When the etch step (*Si)2SiF2 + H2O(g) → (*Si)SiF2(OH) + *SiH (H2O breaking the Si-Si back bond; once the site has reacted with 1 F2) on F-terminated Si(111) (one F per surface Si atom) (1.15 nm² cell) is calculated with RPBE//r²SCAN+rVV10 (remark: not checked against measurements; an adsorbed atom starts beneath the surface), the adsorption energy of the pre-reaction complex (negative if exothermic) is 0.09 eV and the reaction energy from separated reactants to product at the most favorable site found is -0.41 eV.